DFT results

crystal & system & theory & remark & result \\
\hline
amorphous Si3N4 with 4.3×10¹⁴ cm⁻² NH2 and 4.3×10¹⁴ cm⁻² NH & reaction N-H* + RuCp2 → N-Ru(C5H5)* + CpH (RuCp2 = bis(cyclopentadienyl)ruthenium) at a full inhibitor layer of acetylacetone (enol) (bound by Hacac + NH2* → C5H7O2* + NH3; 3.4 per nm²), less one molecule per cell,, 1.16 nm² cell, gas at 10 Pa & transition-state theory on r²SCAN+rVV10 & not checked against measurements; its edge-sharing tetrahedra may be unusually reactive; one patch of a glass that a learned potential made; the slab has a lower form; with estimated vibrations & log10 of the net rate per site in s⁻¹ at 150 °C, ignoring competing reactions -35.2; log10 of the net rate per site in s⁻¹ at 250 °C, ignoring competing reactions -28.6; log10 of the net rate per site in s⁻¹ at 350 °C, ignoring competing reactions -24.1 \\
clean (110) facet of Mo & reaction MoOCl4 → MoOCl3* + Cl* at a full inhibitor layer of butylphosphonic acid (bound by BuPO3H2 → PC4H10O3* + ½ H2; 5.9 per nm²), 1.54 nm² cell, gas at 10 Pa & transition-state theory on optB88-vdW//r²SCAN+rVV10 & not checked against measurements; each molecule is taken to wait as the bound ion; from a constrained structure, not a true saddle; the adsorbed precursor is ionized, so this holds only at about one per cell; the final products' energy is unknown; with estimated vibrations & log10 of the net rate per site in s⁻¹ at 250 °C, ignoring competing reactions -57.9; log10 of the net rate per site in s⁻¹ at 400 °C, ignoring competing reactions -42.5; log10 of the net rate per site in s⁻¹ at 550 °C, ignoring competing reactions -34.5 \\
clean TiN(100) & reaction SiMe2(NMe2)2 → C6H17N2Si* + H* (by C-H scission, with the H going to the surface's N; SiMe2(NMe2)2 = bis(dimethylamino)dimethylsilane), 1.16 nm² cell, gas at 10 Pa & transition-state theory on optB88-vdW//r²SCAN+rVV10 & r2SCAN+rVV10 missed its lab check on sticking probabilities; the product can fall back, so it assumes a further step that takes 1 s; with estimated vibrations & log10 of the net rate per site in s⁻¹ at 150 °C, ignoring competing reactions -14.6; log10 of the net rate per site in s⁻¹ at 250 °C, ignoring competing reactions -14.8; log10 of the net rate per site in s⁻¹ at 350 °C, ignoring competing reactions -14.9; log10 of the net rate per site in s⁻¹ at 450 °C, ignoring competing reactions -14.9 \\
clean (110) facet of W & reaction [C2H5O]* + Hf(MeCp)2Me(OMe) → Me* + [C2H5O]Hf(MeCp)2(OMe) (Hf(MeCp)2Me(OMe) = methoxo(methyl)bis(methylcyclopentadienyl)hafnium) at a full inhibitor layer of ethanol (bound by EtOH → C2H5O* + ½ H2; 6.7 per nm²), less one molecule per cell,, 1.48 nm² cell, gas at 10 Pa & transition-state theory on optB88-vdW//r²SCAN+rVV10 & not checked against measurements; a higher saddle may lie on the way; an inhibitor lifts off the surface, over an unknown barrier; from a constrained structure, not a true saddle; includes a rearrangement of the surface; the reference layer relaxed to a lower form; the top may be a constrained point on the way into the layer; with estimated vibrations & log10 of the net rate per site in s⁻¹ at 150 °C, ignoring competing reactions -25.7; log10 of the net rate per site in s⁻¹ at 250 °C, ignoring competing reactions -21.8; log10 of the net rate per site in s⁻¹ at 350 °C, ignoring competing reactions -19.1 \\
amorphous SiO2 with 4.1 OH per nm² & reaction O-H* + Hf(OiPr)4 → O-Hf(OiPr)3* + iPrOH (Hf(OiPr)4 = tetraisopropoxohafnium) at a full inhibitor layer of bis(dimethylamino)dimethylsilane (bound by SiMe2(NMe2)2 + H* → SiC4H12N* + C2H7N; 2.1 per nm²), 1.45 nm² cell, gas at 10 Pa & transition-state theory on optB88-vdW//r²SCAN+rVV10 & not checked against measurements; an unconfirmed saddle; one patch of a glass that a learned potential made; the separated products may be too high; the slab has a lower form; with estimated vibrations & log10 of the net rate per site in s⁻¹ at 150 °C, ignoring competing reactions 1.3; log10 of the net rate per site in s⁻¹ at 250 °C, ignoring competing reactions 0.1; log10 of the net rate per site in s⁻¹ at 350 °C, ignoring competing reactions -0.7 \\
amorphous Al2O3 surface bearing 7.2 OH groups per nm² & reaction O-[C3H9Si]* + Ru(EtCp)2 → O-Ru(EtCp)* + [C3H9Si]EtCp (Ru(EtCp)2 = bis(ethylcyclopentadienyl)ruthenium) at a full inhibitor layer of (dimethylamino)trimethylsilane (bound by SiMe3(NMe2) + H* → SiC3H9* + C2H7N; 2.7 per nm²), 1.11 nm² cell, gas at 10 Pa & transition-state theory on r²SCAN+rVV10 & not checked against measurements; a higher saddle may lie on the way; from a constrained structure, not a true saddle; one patch of a glass that a learned potential made; the slab has a lower form; with estimated vibrations & log10 of the net rate per site in s⁻¹ at 150 °C, ignoring competing reactions -44.3; log10 of the net rate per site in s⁻¹ at 250 °C, ignoring competing reactions -36.3; log10 of the net rate per site in s⁻¹ at 350 °C, ignoring competing reactions -30.9 \\
amorphous HfO2 with 6.7 OH per nm² & reaction O-[C6H11]* + MoCl5 → O-MoCl4* + [C6H11]Cl at a full inhibitor layer of 3-hexyne (bound by hexyne + H* → C6H11*; 2.5 per nm²), 1.19 nm² cell, gas at 10 Pa & transition-state theory on HSE06-D3(BJ)//r²SCAN+rVV10 & not checked against measurements; an unconfirmed saddle; one patch of a glass that a learned potential made; the adsorbed precursor is ionized, so this holds only at about one per cell; the separated products may be too high; with estimated vibrations & log10 of the net rate per site in s⁻¹ at 250 °C, ignoring competing reactions -7.7; log10 of the net rate per site in s⁻¹ at 400 °C, ignoring competing reactions -6.1; log10 of the net rate per site in s⁻¹ at 550 °C, ignoring competing reactions -5.1 \\
clean (0001) facet of Ru & reaction HfCp2Cl2 → C10H9Cl2Hf* + H* (by C-H scission; HfCp2Cl2 = dichlorobis(cyclopentadienyl)hafnium) at a full inhibitor layer of acetylacetone (enol) (bound by Hacac → C5H7O2* + ½ H2; 2.5 per nm²), 1.57 nm² cell, gas at 10 Pa & transition-state theory on rev-vdW-DF2//r²SCAN+rVV10 & not checked against measurements; an unconfirmed saddle; assumes that the H is carried off; the inhibitors move aside, over an unknown barrier; with estimated vibrations & log10 of the net rate per site in s⁻¹ at 150 °C, ignoring competing reactions -11.3; log10 of the net rate per site in s⁻¹ at 250 °C, ignoring competing reactions -9.5; log10 of the net rate per site in s⁻¹ at 350 °C, ignoring competing reactions -8.2 \\
clean (111) facet of Cu & reaction [C4H9S]* + CoCp2 → C5H5* + [C4H9S]Co(C5H5) (CoCp2 = bis(cyclopentadienyl)cobalt) at a full inhibitor layer of butanethiol (bound by BuSH → C4H9S* + ½ H2; 6.1 per nm²), 1.48 nm² cell, gas at 10 Pa & transition-state theory on rev-vdW-DF2//r²SCAN+rVV10 & not checked against measurements; an inhibitor lifts off the surface, over an unknown barrier; from a constrained structure, not a true saddle; the final products' energy is unknown; with estimated vibrations & log10 of the net rate per site in s⁻¹ at 150 °C, ignoring competing reactions -47.7; log10 of the net rate per site in s⁻¹ at 250 °C, ignoring competing reactions -38.9; log10 of the net rate per site in s⁻¹ at 350 °C, ignoring competing reactions -32.8 \\
amorphous TiO2 surface bearing 4.1 OH groups per nm² & reaction O-H* + Ru(tmm)(CO)3 → O-Ru(CO)3(tmm·H)* (Ru(tmm)(CO)3 = tricarbonyl(trimethylenemethane)ruthenium) at a full inhibitor layer of butylphosphonic acid (bound by BuPO3H2 + OH* → PC4H10O3* + H2O; 3.4 per nm²), less one molecule per cell,, 1.46 nm² cell, gas at 10 Pa & transition-state theory on optB88-vdW//r²SCAN+rVV10 & not checked against measurements; a higher saddle may lie on the way; a lower path may exist; from a constrained structure, not a true saddle; one patch of a glass that a learned potential made; the product can fall back, so it assumes a further step that takes 1 s; the reference layer relaxed to a lower form; with estimated vibrations & log10 of the net rate per site in s⁻¹ at 150 °C, ignoring competing reactions -26.7; log10 of the net rate per site in s⁻¹ at 250 °C, ignoring competing reactions -24.1; log10 of the net rate per site in s⁻¹ at 350 °C, ignoring competing reactions -22.5 \\